Ru<sub>3</sub>Cu<sub>2</sub>O<sub>8</sub> (space group C2/m, No. 12) by MACE-MPA-0 (machine-learned potential) (remark: doubtful: it relaxed to a cell whose proportions differ from the given one's by over 8%; without LO-TO splitting) => maximum zone-center phonon frequency (no LO-TO splitting) 613 cm⁻¹
ThNa<sub>2</sub>As<sub>2</sub> (space group P-3m1, No. 164), (10-11) surface plane, slab thickness = 13.7 Å by DFT-HSE06 => calculated band gap E<sub>g</sub> 0.58 eV
Mo<sub>2</sub>WZrS<sub>8</sub> (space group P-6m2, No. 187) by GFN1-xTB (tight binding) (remark: doubtful: it relaxed to a cell whose proportions differ from the given one's by over 8%) => mean density of states in a window of roughly ±0.4 eV centred on E<sub>F</sub> 0.197 states/eV per atom
SrSiV<sub>2</sub>O<sub>8</sub> (space group P-3, No. 147), (10-10) surface plane, slab thickness = 13.8 Å by WC => calculated direct band gap 2.686 eV
Mo<sub>2</sub>Ta (space group P-3m1, No. 164), V<sub>Mo</sub><sup>0</sup> (next to 8 Mo), supercell of 36 atoms by r²SCAN+SOC => mean density of states in a window of roughly ±0.4 eV centred on E<sub>F</sub> 0.625 states/eV per atom
calcium sulfate (space group I4<sub>1</sub>/a, No. 88), In<sub>Ca</sub>, 1 out of 8 by PET-OMat-S+D3(BJ) (machine-learned potential) => substitution energy 5.83 eV
Mo<sub>3</sub>ZrC<sub>2</sub>N<sub>2</sub> (space group C2/m, No. 12) by DFT-PBEsol => formation energy per atom -0.51 eV per atom
RuNb<sub>2</sub>Si<sub>2</sub> (space group P4/mbm, No. 127), (100) surface plane, slab thickness = 12.1 Å by HISS => work function Φ 4.56 eV
Rh<sub>6</sub>VTi<sub>5</sub> (space group Immm, No. 71), (001) surface plane, slab thickness = 12.1 Å by DFT-HSE06 => mean density of states in a window of roughly ±0.2 eV centred on E<sub>F</sub> 0.469 states/eV per atom
InK<sub>2</sub>CsBr<sub>4</sub> (space group I4/mmm, No. 139) by r²SCAN+rVV10 => average volume per atom 38.7 Å³ per atom
Sn<sub>2</sub>Ca<sub>6</sub>NS (space group Fm-3m, No. 225), Al<sub>Sn</sub>, 1 out of 8 by DFT-r2SCAN (remark: doubtful) => substitution energy 2.00 eV
HfTiNbPd (space group P4mm), (110) surface, 6.9 Å film by DFT-r2SCAN => mean density of states in a window of roughly ±0.2 eV centred on E<sub>F</sub> 1.296 states/eV per atom